First-principles data

Within r2SCAN+rVV10, one He atom in ZrSiO$_4$ (amorphous) (passing through a ring of 3 Zr, 2 Si and 5 O at one periodic cell's bottleneck, centred 1.99 Å from the nearest atom of the undisturbed structure, closest contact 2.15 Å between He of the gas and O of the glass) (remark: a learned potential made the glass) is found to have a hop length d over the migration barrier of 2.5 Å, a Δr$_{max}$ of the glass atoms (initial to final state of the jump) of 0.2 Å, a migration energy E$_m$ for that individual jump from its shallower side, computed with coarser settings of 0.04 eV and an E$_{TS}$ − E(deeper site) for that single hop at coarser settings of 0.27 eV. the gas-phase EI fragmentation pathway SnBr$_2$I + e⁻ → SnBr$_2$ + I⁺ + 2e⁻ was studied in CCSD(T)//ωB97X-D3(BJ) (remark: not checked against measurements), where its E$_{th}$ (thermochemical, 0 K) equals 11.04 eV. Within r2SCAN ΔSCF, an In atom (neighbours O at 2.10, 2.13, 2.25, 2.32 and 2.38 Å; nearest metal In at 3.32 Å; 4.0 Å from the defect) at an O vacancy (charge +2; the missing O was bonded to 4 In; nearest metals In at 2.1 Å, In at 2.2 Å, In at 2.3 Å, In at 2.3 Å and In at 3.4 Å) in amorphous In-Zn oxide (In:Zn = 5:1) (remark: not checked against measurements; a learned potential made the glass; includes a lasting rearrangement of the glass; without the cell's charged background, about 0.2 eV higher per unit of positive charge) is found to have a ΔBE(In 3d) relative to the In mean in the defect-free film of 0.57 eV. V_O near the a-HfO$_2$/a-SiO$_2$ interface (5.4 Å into the amorphous SiO2 from interface 1, total charge 0, reaction: Si-Si + H2 → Si-H + H-Si) was studied in RPBE + transition-state theory with a kT/h prefactor (remark: one path at one site in one model; the products have a lower arrangement; not checked against measurements), where its log10 k$_r$ (s⁻¹, ZPE-corrected, T = 125 °C) equals -10.6 and its log10 k$_r$ (s⁻¹, ZPE-corrected, T = 400 °C) equals -0.8. An In atom (with a share of the trapped electrons; neighbours O at 2.09, 2.14, 2.14 and 2.47 Å; nearest metal In at 3.04 Å; 4.18 Å from the defect) at interstitial H (charge -1; as a hydroxyl; nearest metals In at 2.3 Å, In at 2.6 Å, In at 2.7 Å, In at 2.8 Å and In at 3.0 Å) in a-In$_2$O$_3$ was studied in LAK on r2SCAN geometries (remark: such values missed their lab check, which had only other elements; a learned potential made the glass; it may ionize in a larger cell; metals trap two of the electrons, and in HSE06 such forms are almost never as stable as charge +1; includes a lasting rearrangement of the glass; the sign means little, as η is near 1), where its ¹¹⁵In NMR quadrupolar coupling parameter C_Q equals -224 MHz and its η (EFG) equals 0.89. Within PBEsol on HSE06 geometries, F on N's site next to a vacancy of Ga in wurtzite GaN [P63mc] (charge 0, spin 1/2, about C1 symmetry, nucleus: Ga with 4 N at 1.92 to 1.96 Å, 1.92 Å from the atom with the most spin) is found to have a ⁶⁹Ga quadrupole coupling constant of 13.1 MHz and an integrated spin magnetization in the atom's Voronoi volume of -0.003 electrons. Within DFT-r2SCAN, a Ga atom (bonded to 5 O; 3.97 Å from the defect) at interstitial H (charge -1; as H on metal; nearest metals Ga at 1.7 Å, Ga at 1.8 Å, Ga at 2.3 Å, Ga at 2.8 Å and In at 3.3 Å) in amorphous In-Ga-O with In:Ga = 1:5 (remark: such values missed their lab check; a learned potential made the glass; usually not the lowest form at this charge) is found to have a ⁷¹Ga quadrupole coupling constant (C_Q) of -15.5 MHz and a η (EFG) of 0.32. Within RPBE, interstitial O at the coincidence interface of RuAl(110) with Ta-terminated WC-type TaN(0001) (one solute atom per 1.51 nm², matched at 6:10 surface cells, rotated by 24.7°, TaN strained by 1.6% and -0.5%) (remark: not checked against measurements; an idealized interface, with no sites tried inside the TaN) is found to have an E$_{seg}$,min (bulk interstitial reference in RuAl, negative = bound) of -1.73 eV.